First-principles data

crystal	space group	system	functional	computed energy band gap [eV]
TaWGe$_2$Si$_2$(110) slab	#123	11.6 Å film	hybrid DFT (HSE06)	0.00
Zr$_2$GaSe$_4$	#10	-	MS1	0.00
B$_8$C$_4$Se$_3$S	#5	-	DFT (PBEsol)	0.68
Hf$_3$Mn$_2$Pd(110) slab	#123	9.0 Å film	DFT (r2SCAN)	0.00